Simulation summary

Within B2GP-PLYP-D3(BJ)//ωB97X-D3(BJ), dissociative electron attachment to gas-phase SeI₃ yielding SeI₂⁻ + I (remark: not checked against measurements) is found to have a thermochemical threshold energy at 0 K of -2.08 eV.